Simulation summary

Y$_{4}$As$_{2}$S$_{3}$ in P-6m2 by SevenNet-l3i5 (machine-learned potential) => E$_{f}$ -1.60 eV per atom
Janus PtSSe, neutral sulfur antisite on the selenium site (S$_{\mathrm{Se}}$), 27 atoms per supercell by PBE+D3(BJ) => average outward displacement of the defect's nearest neighbors -0.019 Å, maximum host-atom displacement Δr$_{max}$ 0.033 Å
CuNiCo in Imm2 by EAM (force field) => bulk modulus 162 GPa
NiCoFe$_{2}$ in Pmmm, (110)-oriented surface, film thickness 6.2 Å by PET-OMat-S (machine-learned potential) => surface energy σ 2.13 J/m²
wurtzite InP, (10-10)-oriented surface, film thickness 10.9 Å by GGA-PBE => surface energy σ 0.52 J/m² [expt.: InP (F-43m): surface energy 0.86 J/m² ((110) face, fracture surface energy)]
ordered Sn$_{0.5}$Si$_{0.5}$O$_{2}$ in Cmmm, (010)-oriented surface, film thickness 12.9 Å by HSE06@PBE => calculated E$_{g}$^dir 3.353 eV
In2Ga2AsSb3 in Amm2 by PBE+D3(BJ) => volume 30.6 Å3/atom
CdTe, neutral cadmium monovacancy (V$_{\mathrm{Cd}}$), 32-atom simulation cell, Cd-rich chemical potentials by PW91 (remark: doubtful: it includes the strain energy of another functional's geometry) => ΔE$_{f}$ 1.91 eV